Simulation summary

the aqueous oxidation of the Ge-Ge bond of GeH2(OH)-GeH3 (a cluster model of germanium) by H2O2 with NH3, 3 further explicit waters, etchant at 1 mol/L, its parts already together, an alternative to the lowest path found, multistep oxidation
functional: LC-ωPBE-D3(BJ)/SMD//B3LYP-D4
remark: this method missed its lab check; ωB97M-V's barriers for Ge and SiGe are far above those from measured etch rates
Gibbs energy barrier at 25 °C (largest rise from the reactants or any minimum reached first): 144.4 kJ/mol